Formula  Symmetry  System  Method  Formation energy [eV atom⁻¹]  measured
Th5Sn4  P6_3/mcm, no. 193  -  r²SCAN  -0.67  -
sodium nitrite  Imm2, no. 44  -  r²SCAN  -0.93  formation enthalpy -85.9 kcal/mol (298 K)
Rb2MnCl5  Cmcm, no. 63  -  r2SCAN+U+rVV10  -1.79  -
potassium germanium bromide  Cmcm, no. 63  -  r2SCAN+rVV10  -1.15  -
RbLu2TaO6  Cm  -  r2SCAN+rVV10  -3.37  -
Sr3P2S8  Cm, no. 8  -  r2SCAN+rVV10  -1.40  -
α-iron(III) fluoride  -  -  r2SCANh  -2.77  formation enthalpy -1020 kJ/mol, or -2.63 eV/atom
CsSb2O3Br  R3m, no. 160  -  r2SCAN+rVV10  -1.59  -
LaYCu2Se4  P3m1, no. 156  -  r²SCAN  -1.43  -
Pb2HgCrO6  P-1  no spin  r²SCAN  -1.43  -
MgNb3O6  C2/m, no. 12  -  r²SCAN  -2.71  -
Na3LaSb2  P-3m1, no. 164  -  r2SCAN+rVV10  -0.84  -
sodium orthostannate  P-42_1c, no. 114  -  r²SCAN  -1.68  -
BaSrZrSnO6  F-43m, no. 216  -  r²SCAN  -3.03  -
bismuth triborate  R3, no. 146  -  r²SCAN  -2.23  -
Tl3OI  R-3m  -  r2SCAN+rVV10  -0.66  -
K2AuI4  P4/mmm, no. 123  -  r2SCAN+rVV10  -0.95  -
Li2Hg4O3  Fmm2  -  r²SCAN  -0.86  -
PtRuP2S2  P2_1, no. 4  -  PBE  -0.64  -
BaFeSi2O6  I4/mmm, no. 139  -  r²SCAN  -2.79  -
rhombohedral antimony triiodide  R-3, no. 148  -  r2SCAN+rVV10  -0.37  formation enthalpy -100.4 kJ/mol (hexagonal, 298 K)
RbFe3O6  P6_3/m, no. 176  -  r2SCAN+U  -1.48  -
Li3Ru4O9  C2/m, no. 12  -  r²SCAN  -1.32  -
CuFeVO5  C2/c  -  r²SCAN  -1.77  -